{"formula": "NbWAlC", "sg": "No. 186", "case": "neutral antisite aluminum on the tungsten sublattice (Al(W)), 32 atoms per supercell", "xc": "DFT-r2SCAN", "average outward relaxation of the first-neighbor shell around the defect [Å]": -0.017, "largest displacement of a host atom [Å]": 0.034}
{"formula": "H5As3O10", "sg": "No. 2", "case": "nanosheet, 1L", "xc": "rev-vdW-DF2", "CBM depth below vacuum [eV]": 4.65}
{"formula": "LaNiZn", "sg": "P-62m", "case": "(10-10) surface, 6.2 Å film", "xc": "DFT-PBEsol", "calculated band gap [eV]": 0.00}
{"formula": "beta-NbNO (001)", "case": "slab thickness = 10.3 Å", "xc": "DFT (LDA)", "remark": "doubtful: it includes the strain energy of another functional's geometry", "surface formation energy [J/m2]": 2.05}
{"formula": "ScBiSb2Se6", "case": "cadmium incorporated on the scandium sublattice (Cd(Sc)) in a sheet, 1 in every 4 substituted", "xc": "DFT (LDA)", "calculated widest gap in the density of states around EF [eV]": 0.795, "calculated energy gap between occupied and unoccupied states [eV]": 0.000}
{"formula": "ordered GaTe0.5Se0.5", "sg": "No. 186", "xc": "PBE+D3(BJ)", "V/N [Å³/atom]": 27.3}
{"formula": "MgSc3", "sg": "Imm2", "xc": "DFT-PBEsol", "electronic density of states near the Fermi level (within about 0.4 eV) [states/eV per atom]": 1.553, "direction-averaged Drude plasma frequency [eV]": 1.885, "ρ0λ averaged over transport directions [10⁻¹⁶ Ω m²]": 26.90, "enthalpy of mixing ΔH_mix with respect to pure P63/mmc scandium and P63/mmc magnesium [meV atom⁻¹]": 20.74}
{"formula": "NaBiS2", "sg": "R-3m", "case": "(11-20) surface, 4.0 Å film", "xc": "DFT-PBEsol", "CBM depth below vacuum [eV]": 2.59}
{"formula": "Na14Mn2O9", "sg": "No. 147", "case": "neutral sodium vacancy defect (Vac(Na)) (site 3 of 3), 25 atoms per supercell", "xc": "SCAN", "M_tot per cell [μ_B]": 9, "maximum local spin moment [μ_B]": 4.322}
{"formula": "MgScPtSi (10-10)", "sg": "No. 186", "case": "slab thickness = 3.7 Å", "xc": "DFT-PBEsol", "electronic density of states near the Fermi level (within about 0.2 eV) [states/eV per atom]": 1.088}
{"formula": "W2MoSi6 (010)", "sg": "No. 69", "case": "slab thickness = 3.9 Å", "xc": "MACE-MPA-0 (machine-learned potential)", "surface formation energy [J/m2]": 2.18}
{"formula": "TlAlBr4", "sg": "No. 12", "xc": "DFT (LDA)", "remark": "doubtful", "hole conductivity effective mass (directional harmonic mean) [m₀]": 1.170}
{"formula": "cubic GaP (110)", "case": "slab thickness = 5.8 Å", "expt.": "surface energy 1.9 J/m² (zinc-blende, (110) face)", "xc": "PBEsol+D3(BJ)", "remark": "doubtful: it includes the strain energy of another functional's geometry", "surface formation energy [J/m2]": 1.22}
{"formula": "Sc3In2GaN6", "sg": "C2/m", "case": "(010) surface, 9.6 Å film", "xc": "DFT-PBEsol", "surface formation energy [J/m2]": 2.03}
{"formula": "InAlO3", "sg": "R32", "xc": "HSE06@PBE", "calculated widest gap in the density of states around EF [eV]": 3.898, "calculated energy gap between occupied and unoccupied states [eV]": 3.898}
{"formula": "fluorite-type PtAl2", "xc": "DFT-PBE", "electronic density of states near the Fermi level (within about 0.2 eV) [states/eV per atom]": 0.394, "mean carrier speed at the Fermi energy [10⁵ m/s]": 9.862}